Calculated properties

TiMoC2 [R-3m], B substituting for C, 1 in 14 / PET-OMat-S (machine-learned potential) / substitution energy: 0.08 eV
ordered Sn0.75Si0.25O2 [Cmmm], chlorine incorporated on the oxygen sublattice (next to 1 Si and 2 Sn), 1 out of 16 / SevenNet-l3i5 (machine-learned potential) / substitution energy: 3.15 eV
Zn2HgS3 [P6_3mc], indium incorporated on the mercury sublattice, 1 out of 6 / PW91 / substitution energy: 0.15 eV
ordered In0.5Ga0.5AlO3 [R3], silicon incorporated on the indium sublattice, 1 out of 4 / LDA (remark: doubtful: it includes the strain energy of another functional's geometry) / substitution energy: -0.07 eV
YNbSe4 [P2/m], Mo substituting for Nb, 1 in 4 / PET-MAD-S 1.6 (machine-learned potential) (remark: doubtful: it includes the strain energy of another functional's geometry) / substitution energy: 2.15 eV
Cs6OCl4 [R-3c], tellurium incorporated on the chlorine sublattice (8-fold site), 1 out of 16 / PBEsol / substitution energy: 3.05 eV
ordered In0.4Ga0.4Al0.2Sb [Cm], mercury incorporated on the indium sublattice (site 2 of 2), 1 out of 6 / r²SCAN+D3(BJ) (remark: doubtful: it includes the strain energy of another functional's geometry) / substitution energy: 0.92 eV
ordered ZrSnS1.5Se2.5 [P1], phosphorus incorporated on the selenium sublattice (site 4 of 5), 1 out of 10 / vdW-DF (remark: doubtful: it includes the strain energy of another functional's geometry) / substitution energy: 1.80 eV
In2CTe [R3m], antimony incorporated on the tellurium sublattice, 1 out of 7 / PET-MAD-S 1.6 (machine-learned potential) / substitution energy: 1.07 eV
Nb2WCN2 [P3m1], P substituting for N (next to 6 Nb), 1 in 8 / PBEsol / substitution energy: 2.92 eV
AlGaBAs3 [C222_1], mercury incorporated on the boron sublattice, 1 out of 4 / MACE-MPA-0+D3(BJ) (machine-learned potential) / substitution energy: 0.36 eV
Al6NbTi [P4/mmm], tin incorporated on the aluminum sublattice (next to 8 Al and 4 Nb), 1 out of 24 / r2SCAN / substitution energy: 1.25 eV
Ti2CN [P4/mmm], tin incorporated on the titanium sublattice (next to 2 C and 4 N), 1 out of 16 / PBEsol (remark: doubtful: it includes the strain energy of another functional's geometry) / substitution energy: 6.60 eV
PtSeTe [P3m1], bismuth incorporated on the tellurium sublattice, 1 out of 9 / PBEsol / substitution energy: 0.03 eV
W4S7Se [Cm], P substituting for S (site 4 of 7), 1 in 14 / LDA (remark: doubtful: it includes the strain energy of another functional's geometry) / substitution energy: 1.81 eV
rutile stannic oxide [P4_2/mnm], fluorine incorporated on the oxygen sublattice, (001)-oriented, in-plane biaxial strain of +2%, 1 of 16 sites doped / PBEsol / substitution energy: -0.16 eV
HfZrW4 [F-43m], Ti substituting for Hf, 1 in 4 / PBEsol (remark: doubtful: it includes the strain energy of another functional's geometry) / substitution energy: 0.67 eV
GaTi2 [P6_3/mmc], zinc incorporated on the gallium sublattice, 1 out of 12 / r²SCAN+SOC (remark: doubtful: it includes the strain energy of another functional's geometry) / substitution energy: 1.00 eV
carbon, nitrogen at a substitutional site in a sheet, 1 out of 32 / PBEsol / substitution energy: 0.54 eV
ordered Ta0.75Nb0.25S2, chlorine incorporated on the sulfur sublattice (next to 1 Nb and 2 Ta) in a sheet, 1 out of 24 / PET-OMAD-S (machine-learned potential) / substitution energy: -0.74 eV
YRbOS [Pmm2], phosphorus incorporated on the sulfur sublattice, 1 out of 8 / PBEsol / substitution energy: 2.69 eV
ordered BiSbSe0.5Te2.5, tin incorporated on the antimony sublattice (next to 1 Se and 5 Te) in a sheet, 1 out of 4 / PW91 (remark: doubtful: it includes the strain energy of another functional's geometry) / substitution energy: 0.03 eV
D03 LaMg3, zirconium incorporated on the lanthanum sublattice, 1 out of 8 / LDA (remark: doubtful) / substitution energy: 1.30 eV
IrPtO4 [Cmmm], N substituting for O (next to 1 Ir and 2 Pt), 1 in 16 / LDA (remark: doubtful: it includes the strain energy of another functional's geometry) / substitution energy: 1.49 eV